When Re at the Σ13 (510)[001] symmetric tilt grain boundary in bcc Mo (substituting for Mo 1.3 Å from the boundary plane, one solute atom per 0.76 nm²) is calculated with r2SCAN (remark: this method missed its lab check), the segregation energy from substitutional solution in bulk molybdenum (negative when the solute is bound) is -0.29 eV.